When PuHgH2Cl8 (P-1, #2) is calculated with r²SCAN+rVV10, the magnetization M is 0.33 μB per atom.
When breithauptite (NiSb) (P63/mmc) is calculated with DFT-r2SCAN, the mean Bader charge on nickel atoms is -0.20 e and the mean Bader charge on antimony atoms is 0.20 e.
We ran DFT-r2SCAN on AlPd5Sb (P4/mmm, #123) and found that its L* is 86, its CIELAB a* is 0.00, its CIELAB b* is 6 and its CIELAB chroma is 6.
We ran DFT-r2SCAN on Sn4Zn3IrSr2 (P-4m2, #115) and found that its g(E_F) is 0.43 per eV per atom.